First-principles data

At the r²SCAN level, the Σ5 (310)[001] symmetric tilt grain boundary in rutile TiO2 (remark: not checked against measurements; may depend on the cell's size) shows a specific grain boundary energy of 0.984 J/m2 and an excess volume per unit area of 0.21 Å. At the r2SCAN-D4//ωB97X-D3(BJ) level, the dissociation of gaseous BH₃(CO) into BH₃ and CO (remark: not checked against measurements) shows a bond strength (BDE, 0 K) of 1.48 eV. According to transition-state theory on ωB97M-V//r2SCAN+rVV10, the reaction MoH(C5H5)2* + H2 → MoH2(C5H5)* + CpH on amorphous SiO2 with 4.1 OH per nm², carrying the product of O-H* + MoCp2H2 → O-MoH(C5H5)2* + H2 (1.45 nm² surface unit cell, gas-phase pressure of 10 Pa) (remark: not checked against measurements; from a constrained structure, not a true saddle; one patch of a glass that a learned potential made; the precursor's own reaction is doubtful; the slab has a lower form; with estimated vibrations) has a log10 of the net turnover frequency in s⁻¹ at 150 °C, neglecting competing reactions of -22.9, a log10 of the net turnover frequency in s⁻¹ at 250 °C, neglecting competing reactions of -17.9, a log10 of the net turnover frequency in s⁻¹ at 350 °C, neglecting competing reactions of -14.5 and a log10 of the net turnover frequency in s⁻¹ at 450 °C, neglecting competing reactions of -12.0. At the HSE06 on r2SCAN geometries level, a Ga atom (bonded to 4 O; 3.63 Å from the defect) at interstitial H (charge +1; as a hydroxyl; nearest metals Zn at 2.4 Å, Zn at 2.5 Å, Ga at 2.6 Å, In at 2.8 Å and Zn at 2.8 Å) in a-InGaZnO₄ obtained at a quenching rate of 270 K ps⁻¹ (remark: such values missed their lab check; a learned potential made the glass; includes a lasting rearrangement of the glass; the sign means little, as η is near 1) shows a NQCC C_Q for Ga-71 of -20.4 MHz. At the harmonic transition-state theory on rev-vdW-DF2 level, the reaction AlH3(N(CH3)3)* → AlH2(N(CH3)3)* + H* on Al-terminated RuAl(100) precovered with 22.3 Ru per nm² (1.07 nm² cell) (remark: this method missed its lab check on clean surfaces' barriers; a bond is so stretched that an adsorbate may be little more than its pieces; the program warned about an electronic state; a pose with a barely broken bond is lower; an adsorbed state may be short-lived; it may split as it lands; the layer is metastable; may be too fast, as any rise to the separated fragments isn't counted) shows a log10 of the rate constant of the forward reaction in s⁻¹ at 200 °C of 12.2, a log10 of the rate constant of the forward reaction in s⁻¹ at 300 °C of 12.3 and a log10 of the rate constant of the forward reaction in s⁻¹ at 400 °C of 12.5. According to HSE, Ga-site Fe (Fe_Ga) in CuAu-ordered GaAlAs₂ (alloy with ordered site occupancies) (remark: less sure for a partly filled d or f shell; this method missed its lab check) has a (1-/0) level relative to the valence band maximum of 0.56 eV and a (1-/0) level's depth below the conduction band minimum of 1.29 eV. According to transition-state theory on ωB97M-V//r2SCAN+rVV10, the reaction [C2H3O2]* + Hf(NMe2)4 → NMe2* + [C2H3O2]Hf(NMe2)3 (Hf(NMe2)4 = tetrakis(dimethylamido)hafnium) at a full inhibitor layer of acetic acid (bound by AcOH + NH2* → C2H3O2* + NH3; 4.3 per nm²) on non-crystalline Si₃N₄ with 4.3 surface NH₂ and 4.3 surface NH per square nanometer (1.16 nm² surface unit cell, gas-phase pressure of 10 Pa) (remark: not checked against measurements; an unconfirmed saddle; its edge-sharing tetrahedra may be unusually reactive; one patch of a glass that a learned potential made; the slab has a lower form; with estimated vibrations) has a log10 of the rate constant from the adsorbed state in s⁻¹ at 250 °C of -6.9. According to HSE, V_Al-mediated Si_Al diffusion in zinc-blende AlAs [F-43m] (path: the lowest for long-range travel, charge -2) (remark: not checked against measurements) has a lowest principal value of the elastic dipole difference, saddle point minus orientation-averaged ground state (positive = expansive) of -4.3 eV, a middle principal value of the elastic dipole difference between the transition state and the orientational average of the ground state, positive for expansion of -3.9 eV and a highest principal value of the activation elastic dipole tensor (saddle point minus orientation-averaged ground state, positive for expansion) of 3.9 eV.